Q: What does SOGGA give for a neutral Se-on-Te antisite in CuMnSeTe (Cm) (32-atom cell, from the pure elements) (remark: doubtful: it includes the strain energy of another functional's geometry)?
A: The formation energy is -0.4 eV.

Task: estimate the PET-OMat-S (machine-learned potential) result for a neutral missing Cd atom (site 2 of 4) in Cd₄HgSSe₄ (Imm2, #44) (30-atom supercell, referenced to the pure elements).
Answer: formation energy 3.4 eV

Q: What does PET-OMat-S (machine-learned potential) give for a neutral missing Fe atom in Ta₅Mo₄Fe (P4/mmm, #123) (40-atom supercell, referenced to the pure elements)?
A: The formation energy is 2.3 eV.

Task: estimate the optB88-vdW result for a neutral Se vacancy (site 3 of 7) in Hf4SSe7 (Pm) (24-atom cell, from the pure elements) (remark: doubtful: it includes the strain energy of another functional's geometry).
Answer: formation energy 4.1 eV

Q: What does BEEF-vdW give for a neutral missing Cu atom in NiCu (P6₃/mmc, #194) (Cu-rich case, periodic cell with 36 atoms) (remark: doubtful: it includes the strain energy of another functional's geometry)?
A: The formation energy is 0.9 eV.

Task: estimate the SevenNet-l3i5 (machine-learned potential) result for a neutral N-on-Al antisite in AlBN2 (P3m1) (36-atom cell, from the pure elements).
Answer: formation energy 7.0 eV

Task: estimate the DFT-HSE06 result for a neutral missing H atom in LiH₂SeI (Pmma, #51) (40-atom supercell, referenced to the pure elements).
Answer: formation energy 1.1 eV

Q: What does DFT (LDA) give for a neutral missing F atom (4-fold site) in CsRbTeF₆ (P3, #143) (27-atom supercell, referenced to the pure elements) (remark: doubtful: it includes the strain energy of another functional's geometry)?
A: The formation energy is 4.0 eV.

Task: estimate the r²SCAN+SOC result for neutral Zn on the Au site (site 2 of 3) in Ba₂Au₄ZnGe₃ (P-4m2, #115) (30-atom supercell, referenced to the pure elements) (remark: doubtful: it includes the strain energy of another functional's geometry).
Answer: formation energy 0.2 eV

Task: estimate the DFT-PBEsol result for a neutral S vacancy (site 3 of 7) in MgZn7S7Te (P1) (32-atom cell, from the pure elements).
Answer: formation energy 3.6 eV

Task: estimate the r²SCAN+rVV10 result for a neutral missing O atom (1-fold site) in SrFeCr₂O₈ (P-3m1, #164) (36-atom supercell, referenced to the pure elements) (remark: doubtful: it includes the strain energy of another functional's geometry).
Answer: formation energy 3.5 eV

Task: estimate the TM result for neutral Sn on the S site (next to 3 Sn) in a sheet of HfSn₂S₃Se₃ (27-atom supercell, referenced to the pure elements) (remark: doubtful: it includes the strain energy of another functional's geometry).
Answer: formation energy 1.5 eV

Task: estimate the r²SCAN+rVV10 result for a neutral Si vacancy (site 2 of 6) in SnSi6C2Ge5 (P1) (28-atom cell, from the pure elements) (remark: doubtful: it includes the strain energy of another functional's geometry).
Answer: formation energy 1.2 eV

Q: What does MACE-MPA-0 (machine-learned potential) give for a neutral Pb vacancy (site 1 of 2) in Pb2TiSnO6 (R3) (30-atom cell, from the pure elements)?
A: The formation energy is 4.6 eV.

Q: What does DFT-r2SCAN give for a neutral Ti vacancy in a sheet of GeTiTe3 (30-atom cell, from the pure elements) (remark: doubtful: the cells may be in different spin or electronic states, so their differences needn't come from the stated change)?
A: The formation energy is 2.4 eV.

Task: estimate the DFT-PBEsol result for a neutral missing La atom (site 2 of 2) in La₃Ag₃Zn₈ (C2/m, #12) (28-atom supercell, referenced to the pure elements).
Answer: formation energy 3.2 eV